{"compound": "CdBa2Sb2(1 0 0) surface", "space_group": "Cmc21", "system": "4.9 Å thick layer", "method": "PBEsol", "computed band gap [eV]": 1.2}
{"compound": "Li3TeF", "space_group": "Pm-3m", "method": "LDA", "computed band gap [eV]": 2.7}
{"compound": "NiPdFeMn(11-20) surface", "space_group": "P3m1", "system": "7.7 Å thick layer", "method": "PBEsol", "remark": "doubtful", "computed band gap [eV]": 0.0}
{"compound": "Al3RhCu", "space_group": "P3m1", "method": "HSE12s", "computed band gap [eV]": 0.0}